Formula; System; Functional; Remark; Result
amorphous Si3N4 with surface densities of 4.3 NH2 and 4.3 NH per nm²; "reaction N-H* + Ru(tmm)(CO)3 → N-Ru(CO)3(tmm·H)* (Ru(tmm)(CO)3 = tricarbonyl(trimethylenemethane)ruthenium) at a full inhibitor layer of 1,2-ethanedithiol (bound by ethanedithiol + NH2* → C2H5S2* + NH3; 3.4 per nm²), less one molecule per cell,, 1.16 nm² surface unit cell"; rev-vdW-DF2//r2SCAN+rVV10; "not checked against measurements; from a constrained structure, not a true saddle; its edge-sharing tetrahedra may be unusually reactive; one patch of a glass that a learned potential made; the reference layer relaxed to a lower form; the slab has a lower form; the true top may be higher"; "saddle-point energy relative to the isolated reactants 0.72 eV; ΔE‡ shift of the TS level by the inhibitor (inhibited − uninhibited, best site on each) 0.33 eV"
bare tungsten(110); "reaction [C6H5O]* + MoCl5 → Cl* + [C6H5O]MoCl4* at a full inhibitor layer of phenol (bound by phenol → C6H5O* + ½ H2; 2.7 per nm²), 1.48 nm² surface unit cell"; rev-vdW-DF2//r2SCAN+rVV10; not checked against measurements; "saddle-point energy relative to the isolated reactants -1.64 eV; final-state energy with products adsorbed, relative to reactants at infinite separation -3.10 eV"
bare ruthenium(10-10); reaction Ru(EtCp)2 → Ru(EtCp)* + EtCp* (Ru(EtCp)2 = bis(ethylcyclopentadienyl)ruthenium), 0.92 nm² surface unit cell; RPBE//r2SCAN+rVV10; "r2SCAN+rVV10 missed its lab check on barriers; a higher saddle may lie on the way; crowded by its periodic images; its electronic state is in doubt; r2SCAN+rVV10's magnetism here may be an artefact; the saddle may be that of another motion"; saddle-point energy relative to the isolated reactants 0.32 eV
clean distorted cubic-phase TaN(100); "reaction [C5H4N]* + HfCl4 → Cl* + [C5H4N]HfCl3* at a full inhibitor layer of pyridine (bound by pyridine → C5H4N* + ½ H2; 5.2 per nm²), 1.54 nm² surface unit cell"; r2SCAN+rVV10; "not checked against measurements; from a constrained structure, not a true saddle; the ideal slab's distortion is peculiar to this cell; the reference layer relaxed to a lower form"; saddle-point energy relative to the isolated reactants 3.53 eV
amorphous WO3 with 4.1 OH per nm² (a model of tungsten's native oxide); "reaction MoCl5 → MoCl4* + Cl* at a full inhibitor layer of acetic acid (bound by AcOH + OH* → C2H3O2* + H2O; 3.4 per nm²), less one molecule per cell,, 1.46 nm² cell"; HSE06-D3(BJ)//r2SCAN+rVV10; "not checked against measurements; a higher saddle may lie on the way; an unconfirmed saddle; one patch of a glass that a learned potential made"; "saddle-point energy relative to the isolated reactants -0.59 eV; activation energy Ea referenced to the adsorbed state 0.63 eV; ΔE‡ shift of the TS level by the inhibitor (inhibited − uninhibited, best site on each) 0.36 eV"
amorphous SiO2 with 4.1 OH per nm²; "reaction O-[C3H9Si]* + AlH3(NMe3) → O-AlH2(NMe3)* + [C3H9Si]H (AlH3(NMe3) = trihydrido(trimethylamine)aluminium) at a full inhibitor layer of (dimethylamino)trimethylsilane (bound by SiMe3(NMe2) + H* → SiC3H9* + C2H7N; 2.8 per nm²), 1.45 nm² cell"; HSE06-D3(BJ)//r2SCAN+rVV10; "not checked against measurements; one patch of a glass that a learned potential made; the slab has a lower form"; "saddle-point energy relative to the isolated reactants 0.58 eV; activation energy Ea referenced to the adsorbed state 1.06 eV; final-state energy with products adsorbed, relative to reactants at infinite separation -0.52 eV; ΔE_rxn (separated reactants → separated products) -0.48 eV"
clean (100) surface of TiN; "reaction [C4H9S]* + TiI4 → I* + [C4H9S]TiI3* at a full inhibitor layer of butanethiol (bound by BuSH → C4H9S* + ½ H2; 5.6 per nm²), less one molecule per cell,, 1.78 nm² surface unit cell"; optB88-vdW//r2SCAN+rVV10; "not checked against measurements; the reference layer relaxed to a lower form; the top is only an upper limit; the top may be a constrained point on the way into the layer; the top of the way in, as none of the reaction's own was located"; saddle-point energy relative to the isolated reactants 1.85 eV
bare copper(100); "reaction [C4H9S]* + MoCl5 → Cl* + [C4H9S]MoCl4 at a full inhibitor layer of butanethiol (bound by BuSH → C4H9S* + ½ H2; 5.9 per nm²), less one molecule per cell,, 1.01 nm² surface unit cell"; r2SCAN+rVV10; "not checked against measurements; the reference layer relaxed to a lower form; the top may be a constrained point on the way into the layer"; saddle-point energy relative to the isolated reactants -1.49 eV
a-HfO2 with an OH site density of 6.7 sites/nm²; "reaction O-H* + Hf(NMe2)4 → O-Hf(NMe2)3* + HNMe2 (Hf(NMe2)4 = tetrakis(dimethylamido)hafnium) at a full inhibitor layer of benzoic acid (bound by PhCOOH + OH* → C7H5O2* + H2O; 5.0 per nm²), 1.19 nm² surface unit cell"; HSE06-D3(BJ)//r2SCAN+rVV10; "not checked against measurements; from a constrained structure, not a true saddle; one patch of a glass that a learned potential made"; "saddle-point energy relative to the isolated reactants 8.48 eV; activation energy Ea referenced to the adsorbed state 9.27 eV; ΔE‡ shift of the TS level by the inhibitor (inhibited − uninhibited, best site on each) 10.53 eV"
OH-terminated hexagonal La2O3(0001) at a coverage of 10.0 OH nm⁻²; reaction O-H* + Hf(NMe2)4 → O-Hf(NMe2)3* + HNMe2 (Hf(NMe2)4 = tetrakis(dimethylamido)hafnium), 1.20 nm² surface unit cell; optB88-vdW//r2SCAN+rVV10; "r2SCAN+rVV10 missed its lab check on barriers; a lower path may exist; other bonds change too; the slab has a lower form; the surface has many forms, and lower ones may exist"; saddle-point energy relative to the isolated reactants -1.60 eV
amorphous MoO3 with 4.1 OH per nm² (a model of molybdenum's native oxide); "reaction O-H* + Ru(EtCp)2 → O-Ru(EtCp)* + EtCpH (Ru(EtCp)2 = bis(ethylcyclopentadienyl)ruthenium) at a full inhibitor layer of butanethiol (bound by BuSH + OH* → C4H9S* + H2O; 4.1 per nm²), less one molecule per cell,, 1.46 nm² cell"; r2SCAN+rVV10; "not checked against measurements; a spectator ligand has slipped on or left its metal; from a constrained structure, not a true saddle; one patch of a glass that a learned potential made"; "saddle-point energy relative to the isolated reactants 0.88 eV; activation energy Ea referenced to the adsorbed state 1.87 eV; ΔE‡ shift of the TS level by the inhibitor (inhibited − uninhibited, best site on each) 1.01 eV"
Co native oxide surface model: wurtzite CoO(0001), 5.7 OH/nm², all bridging; "reaction O-H* + MoO2Cl2 → O-MoO2Cl* + HCl at a full inhibitor layer of 3-hexyne (bound by hexyne + H* → C6H11*; 2.8 per nm²), less one molecule per cell,, 1.40 nm² surface unit cell"; HSE06-D3(BJ)//r2SCAN+rVV10; not checked against measurements; "saddle-point energy relative to the isolated reactants -1.27 eV; activation energy Ea referenced to the adsorbed state 0.79 eV; ΔE‡ shift of the TS level by the inhibitor (inhibited − uninhibited, best site on each) 0.26 eV"
bare platinum(111); reaction Ru(chd)(CO)3 → Ru(chd)(CO)2* + CO* (Ru(chd)(CO)3 = tricarbonyl(1,3-cyclohexadiene)ruthenium), 1.07 nm² surface unit cell; rev-vdW-DF2//r2SCAN+rVV10; "r2SCAN+rVV10 missed its lab check on barriers; a higher saddle may lie on the way; an unconfirmed saddle; its electronic state is in doubt"; saddle-point energy relative to the isolated reactants -2.39 eV
amorphous InGaZnO4 with 6.9 OH per nm²; reaction O-H* + MoOCl4 → O-MoOCl3* + HCl, 1.16 nm² cell; rev-vdW-DF2//r2SCAN+rVV10; "r2SCAN+rVV10 missed its lab check on barriers; a higher saddle may lie on the way; an unconfirmed saddle; one patch of a glass that a learned potential made; the slab has a lower form"; saddle-point energy relative to the isolated reactants -0.54 eV
bare molybdenum(110); "reaction Mo(CO)6 → Mo(CO)5* + CO* at a full inhibitor layer of butyltrihydroxysilane (bound by Si(nBu)(OH)3 → SiC4H11O3* + ½ H2; 5.2 per nm²), 1.54 nm² surface unit cell"; r2SCAN+rVV10; "not checked against measurements; an inhibitor lifts off the surface, over an unknown barrier; from a constrained structure, not a true saddle; includes a rearrangement of the surface; other bonds change too; the inhibitors move aside, over an unknown barrier; the reference layer relaxed to a lower form"; "saddle-point energy relative to the isolated reactants 6.38 eV; activation energy Ea referenced to the adsorbed state 6.77 eV; ΔE‡ shift of the TS level by the inhibitor (inhibited − uninhibited, best site on each) 11.69 eV"